Q: What does rev-vdW-DF2 give for the RuCp2/Re(0001) adsorption system with no coadsorbates (coverage 0.95 per nm², reacted: split into RuC10H8 (on Re) and 2 × H (on Re), 2 C-H bonds opened) (remark: the same calculation in r2SCAN+rVV10 missed its lab check; other products may be lower)?
A: The reactive adsorption energy from the gas (negative if exothermic) is -2.33 eV.

Task: estimate the r2SCAN molecular dynamics result for the recoil ejection of AlF from the surface of α-Al2O3(0001), clean to start with, with oxygen replaced by 2 fluorine atoms at 7.3 per nm² (kick along the outward normal to the group AlF as a whole, which has 1 Al-O and 2 Al-F bonds to the surface and whose Al lies 0.88 Å below the highest atom, 1.37 nm² cell at 0 K, one trajectory after a recoil of 8.51 eV, the departing fragment being the kicked atoms with any ligands that hung on them, less any that have broken away).
Answer: kinetic energy of the departing fragment along the normal (at 155.91 fs) 0.16 eV and kinetic energy of the departing fragment along the normal (at 251.57 fs) 0.06 eV

Q: What does DD-PBE0 give for interstitial chlorine in amorphous indium zinc oxide (In:Zn = 1:3) (at a site where it rests at charge -1 as a chloride ion, with Cl bonded to Zn at 2.43 Å, Zn at 2.71 Å, Zn at 2.72 Å, In at 2.79 Å, Fermi level at the conduction band minimum, against ½Cl2) (remark: a learned potential made the glass; not checked against measurements; one site in one model; includes a lasting rearrangement of the glass)?
A: The formation energy (charge -1) is -0.51 eV.

Q: What does DFT-HSE06 give for substitutional Sc on the Si site adjacent to a Si vacancy (Sc_Si–V_Si) in 4H-SiC in P63mc (on the quasi-cubic site of Si and the quasi-cubic site of Si, net spin 1 μB at charge 0 and 2 μB at charge -1) (remark: the same atoms are lower as another defect; the spin is unsure; may be a broken-symmetry spin state; such barriers missed their lab check, and real ones can be far lower)?
A: The Marcus capture barrier (electron capture at charge 0) is 1.53 eV and the Marcus capture barrier (hole capture at charge -1) is 0.36 eV.

Q: What does r2SCAN+rVV10 give for the band of the bend of OH bonded to Al and In (the lower in wavenumber of 2 such; 2 modes per cell) at the reacting site after the step O-H* + AlMe3 → O-AlMe2* + CH4 on a-InGaZnO4 (6.9 OH/nm²) (1.2 nm² cell) (remark: one small patch, and a learned potential made the glass; the product may have lower forms; less sure, as it couples to atoms that were held)?
A: The share of the named motion in the band is 20 %.

Task: estimate the HISS result for a N3≡Ga• dangling bond near the SiO2/GaN polar-face interfaces (0.7 Å into the GaN from interface 1, the Ga face, (0001), of GaN against SiO2, total charge 0, reaction: among the atoms of Ga-H + HF, a step that breaks Ga-O and F-H and forms Ga-F and H-H) (remark: one path at one site in one model; the H2 is bound to the site; an end point may not be fully relaxed; the path dips below its end; not checked against measurements).
Answer: energy of the final state relative to the neutral passivated site alone and HF in the gas -0.75 eV

Q: What does DFT-r2SCAN give for Ni impurity at the Ru(0001)/Ti(0001) CSL interface (substituting on the most compressed Ru site, one solute atom per 1.01 nm², matched at 16:13 surface cells, rotated by 13.9°, Ti strained by 2.2% and 2.2%) (remark: not checked against measurements; an idealized interface, with no sites tried inside the Ti)?
A: The segregation energy from a substitutional site in bulk Ru (negative if bound) is -0.24 eV.

Task: estimate the r2SCAN with HSE06 band edges result for interstitial Co in zinc-blende ZnS in F-43m (remark: a lower state may be missing).
Answer: highest stable charge 2 e

Task: estimate the ωB97X-D3(BJ) result for the product complex of the gas-phase abstraction Ni(tmeda)Cl2 + F → Ni(CH3N(CH2)CH2CH2N(CH3)CH3)Cl2 + HF (doublet; tmeda: tetramethylethylenediamine) (remark: spin-contaminated).
Answer: C-H distance (bond that the reaction breaks) 3.11 Å, C-H Mayer bond order (bond that the reaction breaks) 0.00, F-H distance (bond that the reaction forms) 0.96 Å and F-H Mayer bond order (bond that the reaction forms) 0.85

Q: What does r2SCAN+rVV10 give for the band of the umbrella of CH3 bonded to N (mixed with the antisymmetric deformation of CH3 bonded to N; 6 modes per cell) at the reacting site after the step Ge-H* + Hf(NMe2)4 → Ge-Hf(NMe2)3* + HNMe2 on Ge(111), with one H on each top Ge atom (1.2 nm² cell) (remark: the product may have lower forms)?
A: The harmonic wavenumber (intensity-weighted mean) is 1445 cm-1 and the harmonic wavenumber with D in place of H is 1100 cm-1.

Task: estimate the G0W0@ωB97X-D3(BJ)//ωB97X-D3(BJ) result for gaseous MoOCl(OEt) (name: chloro(ethoxo)oxomolybdenum) (remark: not checked against measurements).
Answer: binding energy of occupied level 7 (counted from the highest, with levels of like energy grouped) 12.4 eV, binding energy of occupied level 8 (counted from the highest, with levels of like energy grouped) 12.5 eV, binding energy of occupied level 9 (counted from the highest, with levels of like energy grouped) 13.6 eV, binding energy of occupied level 10 (counted from the highest, with levels of like energy grouped) 13.8 eV, binding energy of occupied level 11 (counted from the highest, with levels of like energy grouped) 14.1 eV and binding energy of occupied level 12 (counted from the highest, with levels of like energy grouped) 14.1 eV

Q: What does PBEsol ΔSCF on HSE06 geometries give for an O atom (bonded to 3 Al at 1.84 to 1.95 Å; 2.7 Å from the defect's centre; 3.2 Å into the amorphous Al2O3 from the interface at the Ga face (0001) of GaN) at an O vacancy (charge +2; 1.1 Å into the amorphous Al2O3 from the interface at the Ga face (0001) of GaN) in a stack of Al2O3/GaN(0001) (remark: atoms' shifts narrowly missed their lab check; one small model of the interface; the glass has partly ordered; includes a wider rearrangement of the stack)?
A: The core-level O 1s binding-energy shift (relative to the same atom without the defect) is 0.68 eV, the initial-state part of the O 1s shift (relative to the same atom without the defect) is 0.71 eV and the final-state (screening) part of the O 1s shift (relative to the same atom without the defect) is -0.03 eV.

Q: What does HSE06 on r2SCAN geometries give for an O atom (bonded to 3 In and 1 Zn; 3.31 Å from the defect) at an O vacancy with one H 3.4 Å away (charge -1; as H on metal; the missing O was bonded to 3 In and 1 Zn; the metals nearest to the vacant site are Zn at 1.6 Å, In at 1.9 Å, In at 1.9 Å, In at 2.8 Å and In at 3.4 Å) in amorphous In-Zn oxide (In:Zn = 1:1) (remark: such values missed their lab check; a learned potential made the glass; it may ionize in a larger cell; metals trap two of the electrons, and in HSE06 such forms are almost never as stable as charge +1; the sign means little, as η is near 1)?
A: The quadrupole coupling C_Q of ¹⁷O is -2.46 MHz.

Q: What does ωB97M-V//r2SCAN+rVV10 give for the reaction In(OH)* + F* + H2O(g) → In(OH)2* + HF(g) at a top In atom (originally bonded to 6 F) on InF3 (01-12) surface (1.17 nm² cell) (remark: not checked against measurements)?
A: The reaction energy of the ligand's uptake is 0.14 eV.

Q: What does HSE06 ΔSCF give for an O atom (bonded to 2 Si at 1.61 to 1.62 Å with an angle of 133°; 5.0 Å from the defect's centre; 1.9 Å into the amorphous SiO2 from the interface) at an O vacancy (charge 0; 3.1 Å into the amorphous SiO2 from the interface) in a stack of non-crystalline Al2O3 layer over a non-crystalline SiO2 underlayer (remark: atoms' shifts narrowly missed their lab check; one small model of the interface)?
A: The core-level O 1s binding-energy shift (relative to the same atom without the defect) is -0.09 eV.

Task: estimate the r2SCAN-D4//ωB97X-D3(BJ) result for the gas-phase dissociative ionization e⁻ + TaO(OH)(OtBu)2 → Ta(OH)(OtBu)2⁺ + O + 2 e⁻ (remark: not checked against measurements).
Answer: thermochemical threshold energy at 0 K 13.61 eV

Task: estimate the r2SCAN+rVV10 result for initially bare hexagonal La2O3(0001), after replacing 0.8 O per nm² by 2 F each (1.20 nm² cell) (remark: from a provisional projection).
Answer: mean F-La ICOHP (added F bonded to 3 La) -2.39 eV and mean F-La bond order ICOBI (added F bonded to 3 La) 0.28

Q: What does transition-state theory with Eckart tunneling on PBE0-D3(BJ)//ωB97X-D3(BJ) give for the protonolysis reaction IrF6(g) + PH3(g) → Ir(PH2)F5(g) + HF(g) (remark: the same calculation in ωB97M-V missed its lab check on rates; needs a change of spin, so may be far slower; a path in another spin may be far faster; strong spin-orbit coupling is left out)?
A: The log10 of the rate constant in cm³ molecule⁻¹ s⁻¹ (100 °C, quartet path, high-pressure limit) is -15.9, the log10 of the rate constant in cm³ molecule⁻¹ s⁻¹ (200 °C, quartet path, high-pressure limit) is -14.7, the log10 of the rate constant in cm³ molecule⁻¹ s⁻¹ (300 °C, quartet path, high-pressure limit) is -14.0 and the log10 of the rate constant in cm³ molecule⁻¹ s⁻¹ (400 °C, quartet path, high-pressure limit) is -13.4.

Task: estimate the DFT-r2SCAN result for substitutional Sn on the Si site adjacent to K in an interstitial position (Sn_Si–K_i) in low quartz (SiO2) (charge +1, atom: K with 8 O at 2.43 to 2.97 Å and 4 Si at 2.96 to 3.10 Å, part of the defect).
Answer: Bader charge of K (ground state) 0.83 e

Task: estimate the DD-r2SCAN result for a vacancy of Si in ZrSiO4 in I41/amd (net spin 1 μB at charge -1 and 0 μB at charge -2, in a metastable form at charge -1) (remark: one charge is never the lowest (negative U); from an extrapolated curve; such barriers missed their lab check, and real ones can be far lower).
Answer: classical capture barrier from the configuration-coordinate curves (hole capture at charge -2) 0.76 eV

Q: What does RPBE//r2SCAN+rVV10 give for the reaction Sn(CF3COO)* + F* + CF3COOH(g) → Sn(CF3COO)2* + HF(g) at a top Sn atom (originally bonded to 6 F) on SnF4 (001) surface (1.65 nm² cell) (remark: not checked against measurements; a state may be metastable)?
A: The reaction energy of the ligand's uptake is 0.02 eV.

Q: What does ωB97X-D3(BJ) give for the saddle point for the gas-phase SiI3CH3 + HI → SiI4 + CH4 protonolysis reaction (singlet path)?
A: The magnitude of the imaginary frequency is 513 cm-1, the Si-H distance (additional bond between the two reactants) is 1.79 Å, the Si-H Mayer bond order (additional bond between the two reactants) is 0.20 and the total Hirshfeld charge on the first reactant's atoms is 0.23 e.

Q: What does HISS give for H_i close to the Si(001)–HfO2 boundary (0.7 Å into the amorphous HfO2 from interface 1, the upper (001) face of Si against HfO2, bonded to 1 O at charge +1, bonded to 1 Hf + 1 Si at charge -1, Fermi level at the VBM of Si, against H2 molecules) (remark: one site in one model; not checked against measurements)?
A: The formation energy (charge -1) is 1.97 eV.

Task: estimate the LDA on r2SCAN+rVV10 geometries result for polar o-phase (Pca21) Hf0.5Zr0.5O2(001) with RuAl(110) top and bottom contacts shorted together (8 cation planes thick, ordered alloy, CsCl-type RuAl strained to fit the film, abrupt single-domain model, polarization counted from cubic fluorite, with 1 O removed for each outermost cation at its top interface, polarized toward the top interface) (remark: the same calculation in HSE06 missed its lab check; a band edge may be pinned at the Fermi level).
Answer: electron barrier (interface that the polarization points away from) 1.14 eV, electron barrier (interface that the polarization points toward) 0.25 eV, hole barrier (interface that the polarization points away from) 2.81 eV and hole barrier (interface that the polarization points toward) 3.70 eV

Task: estimate the DD-r2SCAN result for an As substitutional adjacent to F in an interstitial position (As_Si–F_i) in Si-I (net spin 0 μB at charge +2 and 1 μB at charge +1) (remark: one charge is never the lowest (negative U); the pair isn't bound at some charges; such barriers missed their lab check, and real ones can be far lower).
Answer: Marcus capture barrier (electron capture at charge +2) 0.17 eV, classical capture barrier from the configuration-coordinate curves (hole capture at charge +1) 0.11 eV and Marcus capture barrier (hole capture at charge +1) 0.32 eV

Q: What does r2SCAN+rVV10 give for pristine rutile GeO2(110) after substitution of 2 Cl for each of 0.9 O/nm² (1.07 nm² cell) (remark: sensitive to the slab's thickness)?
A: The mean Bader charge before the modification (surface Ge bonded to 1 Cl of the added atoms) is 2.54 e, the mean Bader charge after the modification (surface Ge bonded to 1 Cl of the added atoms) is 2.48 e, the mean length of the intact back bonds to O before the modification (surface Ge bonded to 1 Cl of the added atoms) is 1.907 Å and the mean length of the intact back bonds to O after the modification (surface Ge bonded to 1 Cl of the added atoms) is 1.907 Å.

Task: estimate the r2SCAN+rVV10//rev-vdW-DF2 result for the reaction Co(acac)2* → Co(CH3C(O)CHC(CH2)O)(acac)* + H* on Co/Si-terminated CoSi(100) precovered with 5.1 CH3 per nm² (1.56 nm² cell, acac: acetylacetonate) (remark: the same calculation in rev-vdW-DF2 missed its lab check on clean surfaces' barriers; the energy of spin polarization is rev-vdW-DF2's; the slab's lower magnetic state isn't used; may be off by tenths of an eV, from the treatment of spin; may be bound too weakly, as this method favours another spin).
Answer: activation barrier from the adsorbed reactant 0.87 eV

Task: estimate the LC-ωPBE-D3(BJ)/SMD//B3LYP-D4 result for aqueous Ga-O scission with OH⁻ as the etching species (GaCl2(H2O)-OGa(OH)2(H2O) cluster for Ga2O3) (3 further explicit waters, etchant at 1 mol/L, hydrolysis) (remark: this method missed its lab check; includes the metal's uptake of water; the metal may hold too few waters; forms with a further bridge, which can be much lower, were left out).
Answer: Gibbs energy of the reactant complex relative to the separated reactants (25 °C) -58.4 kJ/mol, Gibbs energy of the transition state relative to the separated reactants (Ga-O breaks, 25 °C) -26.3 kJ/mol and Gibbs energy of the product complex relative to the separated reactants (25 °C) -47.0 kJ/mol

Task: estimate the PBEsol ΔSCF on r2SCAN+rVV10 geometries result for a surface Pt atom (bonded to 9 Pt, and to N of the adsorbate; 0.1 Å above the adsorbate-free surface's top heavy atom) beside reacted N2O (split into N2 (on Pt) and O (on Pt)) on clean (111) surface of platinum (coverage 0.94 per nm²) (remark: other products may be lower).
Answer: core-level Pt 4f7/2 binding energy (from the Fermi level, calibrated to one measured line) 71.52 eV and core-level Pt 4f7/2 binding-energy shift (relative to the substrate's own line) 0.46 eV

Q: What does HSE06 on r2SCAN geometries give for an Co atom dissolved interstitially in amorphous La2Hf2O7 (mean over cells' lowest sites) (remark: not checked against measurements; a learned potential made the glass)?
A: The transition level above valence band (+3/+2) is 1.41 eV, the transition level above valence band (+2/+1) is 3.51 eV and the transition level above valence band (+1/0) is 4.10 eV.

Q: What does RPBE on rescaled r2SCAN geometries give for brittle cleavage along a (111) sheet of Cd solutes occupying Rh lattice sites in Rh in Fm-3m (4.0 Cd per nm² or 1 per 4 primitive cells of the plane, neutral cell, cut between atomic planes 2.19 Å apart) (remark: not checked against measurements; may be of another magnetic state)?
A: The relaxed work of separation (both faces together) is 2.92 J/m².

Q: What does RPBE on r2SCAN geometries give for Mo diffusion via vacancies in AuAl2 in Fm-3m (on Al's site, paired with a vacancy of Al) (remark: not checked against measurements; a moment differs between the k-meshes; activation energies built on it missed their lab check)?
A: The migration barrier (in all three dimensions) is 2.32 eV.